CuAl (P2$_{1}$/m, monoclinic) by PBEsol → calculated band gap 0.00 eV; vs experimental value: CuAl (body-centered orthorhombic): band gap 0 eV (metallic, no gap)
PdNi5 (P-3m1), (10-10) surface, 11.0 Å film by PBEsol → calculated band gap 0.00 eV
Ni2SiGe (P21) by rSCAN → calculated band gap 0.00 eV
AlVO$_{4}$ (aluminum vanadate) (C2/m, monoclinic), (001) surface, 12.1 Å thick layer by HSE06 → calculated band gap 3.55 eV
Gd$_{2}$CCl (11$\bar{2}$0) (R$\bar{3}$m, rhombohedral), 3.6 Å thick layer by HSE06 → calculated band gap 0.00 eV
In$_{3}$Ag$_{2}$RhLa$_{3}$ (10$\bar{1}$0) (P$\bar{6}$2m, hexagonal), 19.5 Å thick layer by HSE06 → calculated band gap 0.00 eV
La2Zn6Ge3 (P-62m), (10-10) surface, 6.6 Å film by PBEsol → calculated band gap 0.00 eV
CsNa2F3 (Immm), (010) surface, 4.6 Å film by HSE06 → calculated band gap 6.94 eV